First-principles data

| compound | symmetry | case | method | remark | result |
|---|---|---|---|---|---|
| amorphous indium gallium zinc oxide with an atomic ratio of In:Ga:Zn = 2:1:3 | - | O atom (bonded to 1 In, 1 Ga and 2 Zn at 1.93 to 2.30 Å), defect-free, melt-quenched sample 5 | LAK on r²SCAN geometries | such values missed their lab check; a learned potential made the glass | C_Q (e²qQ/h) of ¹⁷O -1.87 MHz |
| α-cristobalite SiO2(101) with 4.9 single silanols per nm² | - | band of the O-H stretch of hydrogen-bonded OH bonded to Si (one mode per cell) at the reacting site before the step Zn-O-H* + Hf(NMe2)4 → Zn-O-Hf(NMe2)3* + HNMe2 (earlier: ZnMe2 binds at O-H and loses Me as CH4, then H2O replaces the grafted group's Me with OH, releasing CH4), 1.6 nm² cell | r²SCAN+rVV10 | not checked against measurements | per-cell infrared absorption intensity for light polarized normal to the surface 310 km/mol |
| transition state of the gas-phase ligand exchange NiCp(NO) + AlH3 → NiH(NO) + AlH2Cp | - | step 1 of 2 along the singlet reaction coordinate | ωB97X-D3(BJ) | spin-contaminated | Al–C distance (bond formed in the reaction) 2.58 Å; Al-C MBO (bond formed on reaction) 0.27 |
| a-Sc2O3 | - | one Kr atom, at one cell's bottleneck, in a ring of 5 Sc and 5 O atoms, centred 1.99 Å from the nearest atom of the undisturbed glass, closest contact Kr to O 2.43 Å | r²SCAN on r²SCAN+rVV10 geometries | not checked against measurements; a learned potential made the glass; bonds of the glass change; a lower path may be missing | activation energy for permeation, from the gas phase to the top of the easiest path through the glass 6.01 eV; diffusion activation energy ED (maximum along the most favourable pathway through the glass, measured from the most stable site) 2.95 eV |
| bilayer of HfSSe (S-Hf-Se from the bottom) on ZrS2 in AbC BaC stacking | - | stacking listed bottom to top, anions in uppercase, layers strained to a common in-plane lattice constant | rev-vdW-DF2 | not checked against measurements | electrostatic potential offset between vacuum plateaus (top minus bottom) -24.2 mV; wavenumber of the rigid-layer shear mode 14.3 cm-1; layer-breathing phonon frequency with the layers treated as rigid 34.8 cm-1 |
| elementary step Mo(PF3)6* → Mo(PF3)5* + PF3* over Mo/Si-terminated MoSi2(110) (tetragonal phase) | - | - | rev-vdW-DF2 | this method missed its lab check; only an estimate, as no saddle converged | activation energy (Ea) relative to the adsorbed reactant state 1.24 eV; ETS − E(gas-phase reactant) 0.68 eV |
| gas-phase ion-pair formation e⁻ + Te(OH)(OtBu) → Te(OH)⁻ + OtBu⁺ (rearranged) + e⁻ | - | - | B2GP-PLYP-D3(BJ)//ωB97X-D3(BJ) | not checked against measurements | thermochemical threshold Eth(0 K) 6.58 eV |
| hafnium oxide | Pca2_1 | nitrogen replacing oxygen neighboring fluorine replacing oxygen, charge -1, spin 1/2, on the O site with 3 Hf at a mean 2.10 Å and the O site with 4 Hf at a mean 2.18 Å, about C1 symmetry, nucleus: O with 4 Hf at 2.11 to 2.21 Å, 2.14 Å from the atom with the most spin | HSE06 | this charge is never the stable one; the electron may be partly the host's own | isotropic hyperfine parameter a for ¹⁷O -9.73 MHz; anisotropic ¹⁷O hyperfine coupling constant b (A∥ = a + 2b) -7.34 MHz; ¹⁷O CQ 0.89 MHz; quadrupole asymmetry parameter 0.83; Voronoi spin population of the atom 0.096 electrons; s-orbital spin population in the atom's PAW sphere 0.001 electrons |
| clean InP(110) slab | - | surface In atom (bonded to 3 P, and to Cl of the adsorbate; 0.5 Å below the adsorbate-free surface's top heavy atom) beside intact adsorbed SiMe3Cl, surface concentration Γ = 0.68 nm⁻² | HSE06 ΔSCF on r²SCAN+rVV10 geometries | its lab check passed, but had no case like this | XPS chemical shift of In 3d5/2 from the substrate component 0.26 eV |
| diamond cubic silicon | Fd-3m | chromium interstitial neighboring a substitutional boron dopant, net magnetization 4 μB (q = +1), 5 μB (q = 0) | HSE06 | - | mass-weighted lattice relaxation ΔQ between the +1 and 0 charge states 0.68 amu^½ Å; largest shift in atomic position between the relaxed +1 and 0 charge states 0.04 Å |
| near-interface N vacancy complexed with 2 H atoms for Si3N4 on the polar faces of GaN | - | 1.4 Å into amorphous Si3N4 from interface 2 (N face, (000-1), of GaN) | r2SCAN | one site in one model; shallow levels aren't counted; the passivant doesn't stay bonded at the defect | thermodynamically stable charge state for EF at the GaN valence band maximum 3 e; q (EF at GaN CBM) 1 e |
| complex of MoH2Cl3 with AlH2Cl formed when MoHCl4 and AlH3 exchange ligands in the gas phase | - | doublet state | ωB97X-V | - | Mo-Cl internuclear distance for the bond broken in going from reactants to products 4.46 Å; bond order (Mayer) of the Mo–Cl bond broken on going from reactants to products 0.00; Al-H internuclear distance for the bond broken in going from reactants to products 2.57 Å; bond order (Mayer) of the Al–H bond broken on going from reactants to products 0.00; Mo–H distance (bond formed in the reaction) 1.72 Å; Mo-H MBO (bond formed on reaction) 0.58 |